{"compound": "hydroxylated rutile SnO2(110), 4.7 OH_t and 4.7 OH_b per nm²", "system": "surface O atom (bonded to H and Sn, and to Ga of the adsorbate; level with the adsorbate-free surface's top heavy atom; one of 2 alike) beside the adsorbed product of the step O-H* + O-GaMe2* → (O)2GaMe* + CH4 (earlier: GaMe3 binds at O-H and loses Me as CH4), surface coverage 0.78 nm⁻²", "method": "r²SCAN on r²SCAN+rVV10 geometries", "remark": "the product may have lower forms", "ground-state Bader charge of O [e]": -1.26, "q_Bader(O) with the core hole (hole charge included) [e]": -0.87, "highest minus lowest initial-state O 1s core-level shift (CLS) among like atoms [eV]": 0.14}
{"compound": "Hf1 O4 Zr1", "space_group": "Pc, No. 7", "system": "nearest-neighbor La_Zr–F_O pair, ferroelectric orthorhombic phase with alternating (001) planes of Hf and Zr, q = 0, at the O site neighboring 2 Zr at 2.04–2.16 Å and 1 Hf at 2.13 Å", "method": "DFT-r2SCAN", "atoms-in-molecules (AIM) charge of one oxygen atom 2.4 Å from the defect's center [e]": -1.31, "O Bader charge (mean of 2 atoms, 2.6 Å from defect centre) [e]": -1.34, "atoms-in-molecules (AIM) charge of one oxygen atom 2.7 Å from the defect's center [e]": -1.31, "atoms-in-molecules (AIM) charge of one zirconium atom 2.9 Å from the defect's center [e]": 2.67, "atoms-in-molecules (AIM) charge of one hafnium atom 2.9 Å from the defect's center [e]": 2.65, "O Bader charge (mean of 3 atoms, 3.0 Å from defect centre) [e]": -1.33}
{"compound": "Ru(0001)-(2×2) with 0.25 ML of O in hcp sites", "system": "O atom (in C12H9Co2O6; bonded to C, and to Ru of the surface; O-C 1.24 Å, O-surface Ru 2.19 Å; one of 2 alike) of reacted dicobalt hexacarbonyl tert-butylacetylene (split into C12H9Co2O6 (on O and Ru) and H (on Ru)), surface coverage 0.57 nm⁻²", "method": "r²SCAN on r²SCAN+rVV10 geometries", "remark": "other products may be lower", "ground-state Bader charge of O [e]": -1.11, "q_Bader(O) with the core hole (hole charge included) [e]": -0.74, "ΔN_Bader of the adsorbate (core-hole state minus ground state, overestimates charge transfer)": 0.86, "highest minus lowest initial-state O 1s core-level shift (CLS) among like atoms [eV]": 0.10}
{"compound": "bare GaN(10-10) surface", "system": "O atom (in HO2; bonded to H and O, and to Ga of the surface; donating an H bond to N) of reacted H2O2 (split into HO2 (on Ga) and H (on N)), surface coverage 1.01 nm⁻²", "method": "r²SCAN on r²SCAN+rVV10 geometries", "remark": "other products may be lower; less sure, as electrons probably drifted into a level that the hole pulls down", "q_Bader(O) with the core hole (hole charge included) [e]": -0.53, "ΔN_Bader of the adsorbate (core-hole state minus ground state, overestimates charge transfer)": 0.44}
{"compound": "clean (-111)-oriented monoclinic HfO2 surface", "system": "surface O atom (bonded to H and 2 Hf; 0.1 Å above the adsorbate-free surface's top heavy atom) beside reacted H2Se (split into HSe (on Hf) and H (on O)), surface coverage 0.76 nm⁻²", "method": "r²SCAN on r²SCAN+rVV10 geometries", "remark": "other products may be lower", "ground-state Bader charge of O [e]": -1.31, "q_Bader(O) with the core hole (hole charge included) [e]": -0.81}
{"compound": "alpha-Al2O3", "space_group": "R-3c", "system": "Hf on Al's site next to interstitial O, charge +1", "method": "DFT-r2SCAN", "atoms-in-molecules (AIM) charge of one oxygen atom 1.1 Å from the defect's center [e]": -0.76, "atoms-in-molecules (AIM) charge of one oxygen atom 1.7 Å from the defect's center [e]": -1.52, "atoms-in-molecules (AIM) charge of one oxygen atom 1.9 Å from the defect's center [e]": -1.56, "atoms-in-molecules (AIM) charge of one oxygen atom 2.0 Å from the defect's center [e]": -1.54, "atoms-in-molecules (AIM) charge of one oxygen atom 2.2 Å from the defect's center [e]": -0.94, "atoms-in-molecules (AIM) charge of one aluminum atom 2.3 Å from the defect's center [e]": 2.50}
{"compound": "a-Al2O3 between two TiN(001) contacts (5.2 extra O/nm²)", "system": "added O atom (bonded to 1 Al at 1.70 Å and 1 Ti at 1.75 Å with an angle of 119°; 1.7 Å into the amorphous Al2O3 from the electrode's outer plane) at interstitial O (1.7 Å into the amorphous Al2O3 from the electrode's outer plane) in a stack", "method": "DFT-r2SCAN", "remark": "one small model of the interface; the stack has a lower, rebuilt form; includes a wider rearrangement of the stack; atoms move off their sites", "ground-state Bader charge of O [e]": -1.30, "number of extra electrons on the core-ionised atom in bands within approximately 1 eV of the Fermi level": 0.00}
{"compound": "bare In0.5Ga0.5As(110) surface", "system": "O atom (bonded to C, and to Ga of the surface) of intact adsorbed acetic acid, surface coverage 0.69 nm⁻²", "method": "r²SCAN on r²SCAN+rVV10 geometries", "remark": "the alloy is an ordered stand-in", "ground-state Bader charge of O [e]": -1.25}
{"compound": "OH-terminated amorphous InGaZnO4 (6.9 OH nm⁻²)", "system": "surface O atom (bonded to H and In, and to Al of the adsorbate; 0.7 Å above the adsorbate-free surface's top heavy atom) beside the adsorbed product of the step O-H* + O-AlCl2* → (O)2AlCl* + HCl (earlier: AlCl3 monomer binds at O-H and loses Cl as HCl), surface coverage 0.86 nm⁻²", "method": "r²SCAN on r²SCAN+rVV10 geometries", "remark": "one small patch, and a learned potential made the glass; the surface is metastable, as it has a lower form; the product may have lower forms", "ground-state Bader charge of O [e]": -1.42, "q_Bader(O) with the core hole (hole charge included) [e]": -0.99}
{"compound": "monoclinic HfO2(010) between TiN(001) electrodes", "system": "O atom (bonded to 1 Si at 1.68 Å and 2 Hf at 2.15 to 2.31 Å; bonded to the added Si; 2.1 Å into the monoclinic HfO2(010) from the electrode's outer plane) at Si on Ti's site (0.5 Å outside the electrode's outer plane) in a stack", "method": "DFT-r2SCAN", "remark": "one small model of the interface; the stack has a lower, rebuilt form", "ground-state Bader charge of O [e]": -1.54, "number of extra electrons on the core-ionised atom in bands within approximately 1 eV of the Fermi level": 0.00}
{"compound": "zircon-type ZrSiO4", "system": "nearest-neighbor P_Si–Al_Si pair, charge 0, atom: O with 1 P at 1.54 Å and 2 Zr at 2.22 to 2.37 Å, 1.5 Å from the defect", "method": "DFT-r2SCAN", "ground-state Bader charge of O [e]": -1.49, "change in O Bader charge relative to the perfect crystal [e]": -0.01}
{"compound": "rock-salt MgO", "system": "nearest-neighbor N_O–B_Mg pair, in the q = 0 charge state", "method": "DFT-r2SCAN", "O Bader charge (mean of 2 atoms, 1.9 Å from defect centre) [e]": -1.67, "Mg Bader charge (mean of 2 atoms, 2.1 Å from defect centre) [e]": 1.65, "Mg Bader charge (mean of 2 atoms, 2.5 Å from defect centre) [e]": 1.66, "atoms-in-molecules (AIM) charge of one oxygen atom 2.7 Å from the defect's center [e]": -1.67, "O Bader charge (mean of 2 atoms, 2.9 Å from defect centre) [e]": -1.64, "atoms-in-molecules (AIM) charge of one magnesium atom 2.9 Å from the defect's center [e]": 1.67}